First-principles data

Q: What does MACE-MPA-0 (machine-learned potential) give for ε-Cu3Sn (space group Pmmn, #59) (+3% shear strain between [010] and [100])?
A: The energy difference ΔE with respect to the unstrained lattice is 1.636 meV/atom and the shear component of the stress tensor is 1.204 GPa.